DFT results

We ran r2SCAN+rVV10 on C8H8Cl4N4Zn (Cmcm) and found that its Zn 3d orbital occupancy per atom is 10, its Zn 3d-band center vs. VBM (occupied states) is -4.87 eV, its C 2p orbital occupancy per atom is 2.5, its C 2p-band center vs. VBM (occupied states) is -5.35 eV, its N 2p orbital occupancy per atom is 3.5 and its N 2p-band center vs. VBM (occupied states) is -6.58 eV.
We ran r2SCAN+rVV10 on zinc blende PoZn and found that its Zn 3d orbital occupancy per atom is 10, its Zn 3d-band center vs. VBM (occupied states) is -7.12 eV, its Po 6p orbital occupancy per atom is 5.0 and its Po 6p-band center vs. VBM (occupied states) is -2.45 eV.
We ran r²SCAN on Bi8La10O27 (P1, No. 1) and found that its Bi 6p orbital occupancy per atom is 1.6, its Bi 6p-band center vs. VBM (occupied states) is -3.73 eV, its O 2p orbital occupancy per atom is 4.9 and its O 2p-band center vs. VBM (occupied states) is -2.43 eV.
We ran r²SCAN on Sc5Ru4Ga (P4/mmm) and found that its Sc 3d orbital occupancy per atom is 1.8, its occupied Sc 3d band center relative to the Fermi level is -1.81 eV, its Ru 4d orbital occupancy per atom is 7.5, its occupied Ru 4d band center relative to the Fermi level is -1.72 eV, its Ga 4s orbital occupancy per atom is 1.2 and its occupied Ga 4s band center relative to the Fermi level is -6.40 eV.
When LaCeI5 (P21/m) is calculated with r2SCAN+rVV10, the La 5d orbital occupancy per atom is 1.9, the La 4f orbital occupancy per atom is 0.2, the La 4f-band center vs. VBM (occupied states) is -2.70 eV, the Ce 5d orbital occupancy per atom is 1.7, the Ce 4f orbital occupancy per atom is 1.4 and the Ce 4f-band center vs. VBM (occupied states) is -0.44 eV.
We ran r²SCAN on MgNi6Al8 (R-3) and found that its Ni 3d orbital occupancy per atom is 9.0, its occupied Ni 3d band center relative to the Fermi level is -2.20 eV, its Al 3p orbital occupancy per atom is 2.3 and its occupied Al 3p band center relative to the Fermi level is -3.58 eV.
We ran r²SCAN on AcFrO2 (P6_3/mmc, No. 194) and found that its Ac 6d orbital occupancy per atom is 1.2, its Ac 6d-band center vs. VBM (occupied states) is -1.34 eV, its Ac 5f orbital occupancy per atom is 0.5, its Ac 5f-band center vs. VBM (occupied states) is -1.07 eV, its O 2p orbital occupancy per atom is 4.9 and its O 2p-band center vs. VBM (occupied states) is -0.88 eV.
We ran r²SCAN on AcN4NpSr2 (P2/m, No. 10) and found that its Ac 6d orbital occupancy per atom is 1.5, its Ac 6d-band center vs. VBM (occupied states) is -2.57 eV, its Ac 5f orbital occupancy per atom is 0.5, its Ac 5f-band center vs. VBM (occupied states) is -2.71 eV, its Np 6d orbital occupancy per atom is 1.9 and its Np 6d-band center vs. VBM (occupied states) is -2.70 eV.
When CaNiH3 (Pm-3m) is calculated with r²SCAN, the Ni 3d orbital occupancy per atom is 9.0, the occupied Ni 3d band center relative to the Fermi level is -2.21 eV, the H 1s orbital occupancy per atom is 1.4 and the occupied H 1s band center relative to the Fermi level is -6.21 eV.
When Hf2In3Ti3 (Immm, No. 71) is calculated with r²SCAN, the Hf 5d orbital occupancy per atom is 3.1, the occupied Hf 5d band center relative to the Fermi level is -1.60 eV, the Ti 3d orbital occupancy per atom is 2.8, the occupied Ti 3d band center relative to the Fermi level is -1.47 eV, the In 5s orbital occupancy per atom is 1.1 and the occupied In 5s band center relative to the Fermi level is -6.32 eV.
When Cl6Rb2W (C2/m, No. 12) is calculated with r2SCAN+U+rVV10, the Rb 4p orbital occupancy per atom is 6.0, the Rb 4p-band center vs. VBM (occupied states) is -9.52 eV, the W 5d orbital occupancy per atom is 4.2, the Cl 3p orbital occupancy per atom is 5.5 and the Cl 3p-band center vs. VBM (occupied states) is -2.53 eV.
We ran r²SCAN on AgAu2Zn2 (C2/m, No. 12) and found that its Ag 4d orbital occupancy per atom is 9.9, its occupied Ag 4d band center relative to the Fermi level is -5.19 eV, its Au 5d orbital occupancy per atom is 9.8, its occupied Au 5d band center relative to the Fermi level is -4.95 eV, its Zn 3d orbital occupancy per atom is 10 and its occupied Zn 3d band center relative to the Fermi level is -7.83 eV.
When Ba2Pd2Au (C2/m) is calculated with r²SCAN, the Ba 5p orbital occupancy per atom is 6.0, the occupied Ba 5p band center relative to the Fermi level is -13.67 eV, the Pd 4d orbital occupancy per atom is 9.6, the occupied Pd 4d band center relative to the Fermi level is -2.21 eV, the Au 5d orbital occupancy per atom is 9.8 and the occupied Au 5d band center relative to the Fermi level is -4.45 eV.
We ran r2SCAN+U on Al2CrLa3O9 (P-3m1, No. 164) and found that its Cr 3d orbital occupancy per atom is 4.1, its Cr 3d-band center vs. VBM (occupied states) is -2.33 eV, its O 2p orbital occupancy per atom is 5.0 and its O 2p-band center vs. VBM (occupied states) is -3.26 eV.
When PSiTe2Th4 (P2/m, No. 10) is calculated with r2SCAN+rVV10, the Th 6d orbital occupancy per atom is 2.8, the Th 5f orbital occupancy per atom is 0.5, the occupied Th 5f band center relative to the Fermi level is -1.96 eV, the Si 3p orbital occupancy per atom is 2.8, the occupied Si 3p band center relative to the Fermi level is -2.21 eV and the P 3p orbital occupancy per atom is 3.5.
We ran r²SCAN on Ca2InSn2 (P4/mbm, No. 127) and found that its Sn 5p orbital occupancy per atom is 3.4 and its occupied Sn 5p band center relative to the Fermi level is -2.32 eV.
We ran r2SCAN+rVV10 on AgCdCl5K2 (Cmc2_1, No. 36) and found that its Cl 3p orbital occupancy per atom is 5.7 and its Cl 3p-band center vs. VBM (occupied states) is -2.52 eV.
When IrNb3Pt2 (P4/mmm, No. 123) is calculated with r²SCAN, the Nb 4d orbital occupancy per atom is 4.2, the occupied Nb 4d band center relative to the Fermi level is -2.58 eV, the Ir 5d orbital occupancy per atom is 7.8, the occupied Ir 5d band center relative to the Fermi level is -3.31 eV, the Pt 5d orbital occupancy per atom is 8.8 and the occupied Pt 5d band center relative to the Fermi level is -4.08 eV.
When AgAsLa (P6_3/mmc, No. 194) is calculated with r²SCAN, the La 5d orbital occupancy per atom is 2.2, the occupied La 5d band center relative to the Fermi level is -2.43 eV, the La 4f orbital occupancy per atom is 0.2, the occupied La 4f band center relative to the Fermi level is -2.39 eV, the Ag 4d orbital occupancy per atom is 9.7 and the occupied Ag 4d band center relative to the Fermi level is -5.87 eV.
We ran r²SCAN on CuGeMnS4 (Imma, No. 74) and found that its Ge 4p orbital occupancy per atom is 2.1, its S 3p orbital occupancy per atom is 4.7 and its occupied S 3p band center relative to the Fermi level is -4.00 eV.
We ran r²SCAN on GaPd6Ta (P4/mmm, No. 123) and found that its Ga 4p orbital occupancy per atom is 2.0 and its occupied Ga 4p band center relative to the Fermi level is -4.14 eV.
We ran r²SCAN on Ga3Rh2Y (P6/mmm, No. 191) and found that its Y 4d orbital occupancy per atom is 1.9, its occupied Y 4d band center relative to the Fermi level is -2.25 eV, its Rh 4d orbital occupancy per atom is 8.4, its occupied Rh 4d band center relative to the Fermi level is -2.59 eV, its Ga 4s orbital occupancy per atom is 1.0 and its occupied Ga 4s band center relative to the Fermi level is -7.24 eV.
We ran r²SCAN on PtSbSe (P3m1, No. 156) and found that its Pt 5d orbital occupancy per atom is 8.8, its occupied Pt 5d band center relative to the Fermi level is -3.44 eV, its Sb 5s orbital occupancy per atom is 1.8, its occupied Sb 5s band center relative to the Fermi level is -9.07 eV, its Sb 5p orbital occupancy per atom is 2.9 and its occupied Sb 5p band center relative to the Fermi level is -3.26 eV.
When Ag3HfF9 (Cc) is calculated with r²SCAN, the Ag 4d orbital occupancy per atom is 9.5, the Ag 4d-band center vs. VBM (occupied states) is -1.77 eV, the Hf 5d orbital occupancy per atom is 1.4, the Hf 5d-band center vs. VBM (occupied states) is -4.39 eV, the F 2p orbital occupancy per atom is 5.6 and the F 2p-band center vs. VBM (occupied states) is -3.45 eV.
We ran r²SCAN on Mo5P2Si (Immm, No. 71) and found that its Mo 4d orbital occupancy per atom is 5.4, its occupied Mo 4d band center relative to the Fermi level is -2.94 eV, its Si 3p orbital occupancy per atom is 2.7, its occupied Si 3p band center relative to the Fermi level is -3.80 eV, its P 3p orbital occupancy per atom is 3.3 and its occupied P 3p band center relative to the Fermi level is -5.18 eV.
We ran r²SCAN on Co3Cu4Zr2 (Fmmm, No. 69) and found that its Zr 4d orbital occupancy per atom is 3.3, its occupied Zr 4d band center relative to the Fermi level is -2.66 eV, its Co 3d orbital occupancy per atom is 7.8, its occupied Co 3d band center relative to the Fermi level is -2.64 eV, its Cu 3d orbital occupancy per atom is 9.7 and its occupied Cu 3d band center relative to the Fermi level is -3.39 eV.
When AgCa2Cu2Pd5 (P4/mbm, No. 127) is calculated with r²SCAN, the Pd 4d orbital occupancy per atom is 9.6, the occupied Pd 4d band center relative to the Fermi level is -2.45 eV, the Cu 3d orbital occupancy per atom is 9.8, the occupied Cu 3d band center relative to the Fermi level is -2.59 eV, the Ag 4d orbital occupancy per atom is 9.9 and the occupied Ag 4d band center relative to the Fermi level is -4.32 eV.
We ran r²SCAN on Ba5Au3 (I4/mcm) and found that its Ba 5p orbital occupancy per atom is 6.0, its occupied Ba 5p band center relative to the Fermi level is -14.58 eV, its Au 5d orbital occupancy per atom is 9.8 and its occupied Au 5d band center relative to the Fermi level is -4.58 eV.
When Ag2Ba6PdRh (P2_1/c, No. 14) is calculated with r²SCAN, the Ag 4d orbital occupancy per atom is 9.9 and the occupied Ag 4d band center relative to the Fermi level is -4.83 eV.
We ran r²SCAN on In2MgSc (P4/mmm, No. 123) and found that its Sc 3d orbital occupancy per atom is 2.1, its occupied Sc 3d band center relative to the Fermi level is -1.47 eV, its In 5s orbital occupancy per atom is 1.2, its occupied In 5s band center relative to the Fermi level is -5.81 eV, its In 5p orbital occupancy per atom is 2.6 and its occupied In 5p band center relative to the Fermi level is -2.79 eV.
We ran r2SCAN+U+rVV10 on TlCu2SnCl8 (P-1) and found that its Tl 6s orbital occupancy per atom is 2.0, its Tl 6s-band center vs. VBM (occupied states) is -3.54 eV, its Tl 6p orbital occupancy per atom is 0.7, its Cu 3d orbital occupancy per atom is 9.6, its Cu 3d-band center vs. VBM (occupied states) is -2.58 eV and its Sn 5s orbital occupancy per atom is 1.1.
We ran r²SCAN on La5PdGa2 (Pbam) and found that its La 5d orbital occupancy per atom is 2.1, its occupied La 5d band center relative to the Fermi level is -1.40 eV, its La 4f orbital occupancy per atom is 0.1, its occupied La 4f band center relative to the Fermi level is -1.15 eV, its Pd 4d orbital occupancy per atom is 9.1 and its occupied Pd 4d band center relative to the Fermi level is -3.78 eV.